| Compound | System | Functional | Shortest bond from adsorbate Si to surface Si [Å] | Si-H bond length within the adsorbate [Å] | Si-I bond length within the adsorbate [Å] |
|---|---|---|---|---|---|
| SiH<sub>2</sub>I on Si-precovered (11.8 nm⁻²), Si-terminated TaSi<sub>2</sub>(10-12) | slab cell with a surface area of 1.53 nm² | rev-vdW-DF2 | 2.34 | 1.49 | 2.50 |